Computed values

Crystal; System; Method; Remark; Result
(101) surface of α-cristobalite SiO2 with a single-silanol density of 4.9 nm⁻²; "etch step (*O)3SnF + H2O(g) → (*O)2SnF(OH)···*OH (H2O adding across the Sn-O back bond; Sn in place of the reacting Si atom), 1.63 nm² cell"; r2SCAN+rVV10; this method missed its lab check on barriers; "activation barrier (from the adsorbed state) 0.67 eV; transition-state energy (relative to the separated reactants) -0.38 eV; reverse barrier 0.34 eV"
Si(100)-(2×1), with one Cl on each dimer atom; "etch step (*Si)2SiCl2 + HF(g) → (*Si)SiCl2F + *SiH (HF breaking the Si-Si back bond; once the site has reacted with 1 Cl2), 1.18 nm² cell"; HSE06-D3(BJ)//r2SCAN+rVV10 with a CCSD(T) cluster correction; "r2SCAN+rVV10 missed its lab check on barriers; includes the strain of a crowded layer"; "activation barrier (from the adsorbed state) 1.43 eV; transition-state energy (relative to the separated reactants) 1.31 eV; reverse barrier 3.10 eV; overall barrier (largest rise from any state to a later one) 1.43 eV"